First-principles data

compound & functional & shortest film–substrate distance [Å] & interface dipole (ID) [eV] \\
\hline
film of V$_{3}$B$_{2}$ (201) on AlAs (110) & r2SCAN+rVV10 & 2.19 & 0.0862 \\
Fm-3m YB12(110) on P21/m HfSe3(001) & r2SCAN+rVV10 & 2.10 & -1.44 \\
film of TaO$_{2}$ (100) on ferroelectric orthorhombic ZrO$_{2}$ (210) & r2SCAN+rVV10 & 2.00 & 1.65 \\
film of PrMg$_{2}$ (100) on SnF$_{3}$ (100) & r2SCAN+rVV10 & 1.88 & -1.30 \\